compound  symmetry  system  functional  remark  result
MgCd2Te3  No. 156  -  LDA  -  calculated direct gap E_g,dir 0.828 eV
WTaRu6  No. 187  -  PBEsol  -  bulk elastic modulus 321 GPa
Pb4CdTe5  I4/m  -  r2SCAN  -  mean atomic volume 33.5 Å³/atom
Ti2ZnN  P63/mmc  -1.2% uniaxial strain along [1-100]  PBEsol  without LO-TO splitting  top zone-centre optical mode 646 cm⁻¹